Formula	Symmetry	Functional	Remark	Result
In4Ga3AlAs8	P-4m2, No. 115	AK13	-	hole mass (harmonic mean over directions) 0.169 m_e
NaAu3HfTe4	P-43m, No. 215	SCAN	-	hole mass (harmonic mean over directions) 0.287 m_e
Hf2Sn2Se3S5	Cm	r2SCAN+D3(BJ)	doubtful	hole mass (harmonic mean over directions) 0.614 m_e
PbSn2ZnSeS3	Cm, No. 8	DFT-r2SCAN	doubtful	hole mass (harmonic mean over directions) 0.336 m_e
Li3PSe4	Pmn21	DFT-r2SCAN	-	hole mass (harmonic mean over directions) 1.167 m_e
CsGeP	P3m1, No. 156	DFT-r2SCAN	-	hole mass (harmonic mean over directions) 0.340 m_e
Ag2HgSiS3Se	Cm, No. 8	r2SCAN+D3(BJ)-ATM	-	hole mass (harmonic mean over directions) 0.939 m_e
Mg3CdO2S2	C2, No. 5	DFT-r2SCAN	doubtful	hole mass (harmonic mean over directions) 3.286 m_e
NaRb2TlBr6	R-3, No. 148	DFT-PBEsol	doubtful	hole mass (harmonic mean over directions) 1.555 m_e
Ag2PbSnCl6	R3, No. 146	r2SCAN+SOC	doubtful	hole mass (harmonic mean over directions) 1.745 m_e
InCdBiCl6	P312	r2SCAN+SOC	-	hole mass (harmonic mean over directions) 0.860 m_e
CsKS	R-3m, No. 166	DFT (LDA)	doubtful	hole mass (harmonic mean over directions) 3.042 m_e
Na6In2As3P	Cm, No. 8	DFT-r2SCAN	-	hole mass (harmonic mean over directions) 0.331 m_e
KLiCdSe2	I-4m2, No. 119	DFT-PBEsol	-	hole mass (harmonic mean over directions) 0.427 m_e; shear modulus (Hill average) 10.33 GPa; Young's modulus (Hill average) 27.19 GPa; elastic constant C11 58.72 GPa; elastic constant C12 8.34 GPa
MgTiIrGa	F-43m, No. 216	DFT-PBEsol	-	hole mass (harmonic mean over directions) 0.708 m_e; shear modulus (Hill average) 60.51 GPa; Young's modulus (Hill average) 161.4 GPa; elastic constant C11 190.7 GPa; elastic constant C12 147.1 GPa
HgHfCl6	R-3, No. 148	DFT (LDA)	-	hole mass (harmonic mean over directions) 2.183 m_e
Cs2HgSnSe4	I-4, No. 82	DFT-PBEsol	-	hole mass (harmonic mean over directions) 0.632 m_e; elastic constant C11 41.14 GPa; elastic constant C12 23.94 GPa; elastic constant C13 12.78 GPa; elastic constant C33 19.21 GPa
ZnSc2GeN4	I-4, No. 82	mBJ	doubtful	hole mass (harmonic mean over directions) 3.856 m_e
Al2CO	R-3m	mBJ	-	hole mass (harmonic mean over directions) 0.700 m_e
NaAgAu2Se2	C2/m, No. 12	DFT-PBEsol	-	hole mass (harmonic mean over directions) 0.494 m_e; shear modulus (Hill average) 7.83 GPa; Young's modulus (Hill average) 20.93 GPa; Poisson's ratio (Hill average) 0.336; longitudinal speed of sound in a polycrystal 2.059 km/s
ZnSn3O4	Pmm2, No. 25	r2SCAN+rVV10	-	hole mass (harmonic mean over directions) 0.522 m_e
CsAcTe2	P63/mmc, No. 194	DFT-r2SCAN	-	hole mass (harmonic mean over directions) 0.742 m_e
KAg2YCl6	R-3	DFT-r2SCAN	doubtful	hole mass (harmonic mean over directions) 3.993 m_e
TaNSe	R-3m, No. 166	r2SCAN+D3(BJ)	doubtful: the gap is so narrow that the bands may be inverted	hole mass (harmonic mean over directions) 0.431 m_e
Sc7InO12	Pm	r2SCAN+D3(BJ)-ATM	doubtful	hole mass (harmonic mean over directions) 1.109 m_e
Pb5S4Te	R-3m, No. 166	SOGGA	doubtful	hole mass (harmonic mean over directions) 0.123 m_e
RbScTe2	P63/mmc, No. 194	DFT-PBEsol	-	hole mass (harmonic mean over directions) 0.314 m_e; shear modulus (Hill average) 18.95 GPa; Young's modulus (Hill average) 47.57 GPa; elastic constant C11 55.11 GPa; elastic constant C12 20.84 GPa
lutetium tantalate	I-4m2, No. 119	SCAN	-	hole mass (harmonic mean over directions) 2.564 m_e
CaZn3SeTeS2	Pmm2	DFT-HSE06	doubtful	hole mass (harmonic mean over directions) 0.452 m_e
SrGeS2	R-3m	GLLB-SC	doubtful	hole mass (harmonic mean over directions) 0.658 m_e
CuIn4AlSe8	P-42m, No. 111	DFT-r2SCAN	doubtful	hole mass (harmonic mean over directions) 1.629 m_e
InAl2S3	C2/m, No. 12	MGGAC	-	hole mass (harmonic mean over directions) 1.520 m_e